Calculated properties

Q: What does LDA give for CsIO₃ (100) (Pmn2₁, no. 31) (13.1 Å thick film)?
A: The ionization potential (IP) is 6.20 eV.

Task: estimate the PBEsol result for Sr₂ScBiO₆ (010) (P2₁/c, no. 14) (5.8 Å thick film).
Answer: electron affinity 3.76 eV